Simulation summary

r²SCAN gives vacancy-assisted Ag migration in TiN (space group Fm3̄m, #225) (substitutional on the Ti site, paired with V_Ti) a net atomic charge of Ag from Bader analysis, lowest-energy state of 0.57 e, a magnetic moment of Ag in the lowest-energy state of 0.0 μ_B, a defect-induced volume change upon relaxation, lowest-energy state of 3.7 Å³ and a shortest Ag-N distance in the lowest-energy state of 2.12 angstrom.

r²SCAN predicts that Ag interstitial migration in Ta (space group Im3̄m, #229) has a net atomic charge of Ag from Bader analysis, lowest-energy state of -1.23 e, a magnetic moment of Ag in the lowest-energy state of 0.0 μ_B, a defect-induced volume change upon relaxation, lowest-energy state of 25.9 Å³ and a shortest Ag-Ta distance in the lowest-energy state of 2.38 angstrom.

r²SCAN predicts that silver on the gold sublattice at the γus configuration for (111) slip by 1/6[112̄] in Au (space group Fm3̄m, #225) has a net atomic charge of Ag from Bader analysis, site nearest the fault plane of 0.30 e, a dNN(Ag), site closest to fault plane of 2.854 angstrom, a silver Bader net charge away from the fault (bulk-like site) of 0.30 e, a distance between Ag and its closest neighboring atom, far from the fault of 2.911 angstrom and a V_rel (far from the fault) of -0.4 Å³.

r²SCAN gives an Ag substitutional on Al in RuAl (space group Pm3̄m, #221) an Ag Bader charge of -0.17 e, a μ(Ag) of 0.0 μ_B, a relaxation volume ΔV_rel of 4.3 Å³, a shortest Ag-Ru interatomic distance of 2.62 angstrom and a shortest Ag-Al interatomic distance of 2.99 angstrom.

r2SCAN+rVV10 gives single Ag atom on freestanding monolayer 1H-MoSe₂ with an O_Se substitutional defect in the upper face (binding site reached from above the sheet) a q_Bader(Ag) of 0.29 e, an Ag magnetic moment (Hirshfeld) of 0.44 μ_B, a total spin moment of the cell of 1 μ_B, a nearest-neighbor Ag–O distance of 2.42 angstrom and a nearest-neighbor Ag–Se distance of 2.89 angstrom.

r²SCAN predicts that vacancy-assisted Ag migration in NiSi (space group Pnma, #62) (at a Ni lattice site with a paired Ni vacancy, cell axes ordered b < a < c) has a net atomic charge of Ag from Bader analysis, lowest-energy state of -0.40 e, a magnetic moment of Ag in the lowest-energy state of 0.0 μ_B, a defect-induced volume change upon relaxation, lowest-energy state of 4.2 Å³, a shortest Ag-Si distance in the lowest-energy state of 2.42 angstrom and a shortest Ag-Ni distance in the lowest-energy state of 2.64 angstrom.

r²SCAN predicts that Ag_i in amorphous Ru₃₇Ta₃₇N₂₆ (initial guess: largest voids, structure relaxed, mean across sites) (remark: a learned potential made the glass) has an Ag Bader charge at the local minimum of -0.26 e, a Bader volume of Ag at its equilibrium site of 16.7 Å³, a magnetic moment on Ag at its relaxed site of 0.0 μ_B and a relaxed NN distance around Ag of 2.43 angstrom.

r²SCAN predicts that Ag on Si's site in TiSi2 (space group Fddd) has an Ag Bader charge of -0.58 e, a μ(Ag) of 0.0 μ_B, a relaxation volume ΔV_rel of 8.6 Å³, a shortest Ag-Si interatomic distance of 2.59 angstrom and a shortest Ag-Ti interatomic distance of 2.66 angstrom.

r2SCAN+rVV10 predicts that lone Ag atom on a substrate-free pristine 1T-PtS₂ single layer (at the relaxed adatom position) has a q_Bader(Ag) of 0.45 e and a nearest-neighbor Ag–S distance of 2.61 angstrom.

r²SCAN predicts that an extra Ag atom in amorphous Hf41Si11N48 (relaxed from the largest voids, mean over sites) (remark: a learned potential made the glass) has a Bader charge of Ag at the transition state of the easiest hop of -0.46 e, a Bader volume of Ag at the saddle point of the lowest-barrier hop of 22.7 Å³, an atomic magnetic moment of Ag at the saddle of the minimum-barrier hop of 0.0 μ_B and a minimum Ag–neighbour separation at the saddle point of the most facile hop of 2.32 angstrom.

r²SCAN predicts that Ag on a lattice site in W (space group Im3̄m, #229) has an Ag Bader charge of -0.51 e, a μ(Ag) of 0.0 μ_B, a relaxation volume ΔV_rel of 1.3 Å³ and a shortest Ag-W interatomic distance of 2.79 angstrom.

r²SCAN predicts that silver on a rhodium site at a coherent twin boundary (CTB) on (111) in Rh (space group Fm3̄m, #225) has a net atomic charge of Ag from Bader analysis, site nearest the fault plane of 0.06 e, a dNN(Ag), site closest to fault plane of 2.725 angstrom, a silver Bader net charge away from the fault (bulk-like site) of 0.06 e, a distance between Ag and its closest neighboring atom, far from the fault of 2.724 angstrom and a V_rel (far from the fault) of 3.1 Å³.

r²SCAN predicts that silver on a ruthenium site at a coherent twin boundary (CTB) on (111) in Ru (space group Fm3̄m, #225) has a net atomic charge of Ag from Bader analysis, site nearest the fault plane of -0.11 e, a dNN(Ag), site closest to fault plane of 2.702 angstrom, a silver Bader net charge away from the fault (bulk-like site) of -0.12 e, a distance between Ag and its closest neighboring atom, far from the fault of 2.742 angstrom and a V_rel (far from the fault) of 3.5 Å³.

r²SCAN predicts that substitutional Ag on the Zr site in amorphous Cu₅₀Zr₅₀ (mean across local environments, one per site) (remark: a learned potential made the glass) has a q_Bader(Ag) of -0.66 e, a Bader atomic volume of Ag of 20.5 Å³, an Ag magmom of 0.0 μ_B and a dNN of Ag of 2.69 angstrom.